Compound  Symmetry  Case  Theory  Remark  Effective mass of electrons [m₀]
ScGaO3  C2/m  -  DFT (LDA)  -  0.42
In4TeSeS2  Cm  -  r²SCAN+D3(BJ)  -  0.16
GeSb2Se2Te2  R3m  -  DFT (LDA)  doubtful: the gap is so narrow that the bands may be inverted  0.12
SnSi2N4  P21/m  -  DFT-PBEsol  -  0.40
YBi2SbS6  Cm  -  PBE+D3(BJ)  -  0.32
ordered Cd0.5Mg0.5Cl2  C2/m  -  r²SCAN+D3(BJ)-ATM  -  0.47
Ca4SiI3Br  P-43m  -  DFT (LDA)  -  0.20
Cs4BiNbBr4Cl8  C2/m  -  DFT-PBE  doubtful  4.31
Li2Na5AgO4  C2/m  -  DFT-PBE  -  0.65
B4AlAs5  Imm2  -  DFT-PBE  doubtful  0.31
Mg3CdHg2Zn2Te8  C2  -  PBEsol+D3(BJ)  -  0.10
LiZnPTe3Se  P1  -  rev-vdW-DF2  doubtful: the cells may differ in a second way, such as a distortion that only some of them made, so their differences needn't come from the stated change  0.74
Zn12SeSTe10  P1  -  DFT-PBE  -  0.09
3R-WS2  -  ultrathin sheet, thickness 1 layer  PBE+D3(BJ)  -  0.32
Cd3F2BrCl3  Fmm2  -  DFT-PBEsol  -  0.31
GeBiInTe4  R3m  -  DFT-r2SCAN  doubtful: the gap is so narrow that the bands may be inverted  0.16